## zirconium monosilicide (P6₃/mmc), (0001)-plane biaxial strain: +1.6%
DFT (PBE) results
remark: doubtful: the k-mesh, or the interpolation on it, may be too coarse
density of states within about 0.2 eV of the Fermi level: 0.337 states/eV per atom
mean Fermi velocity: 4.240 10⁵ m/s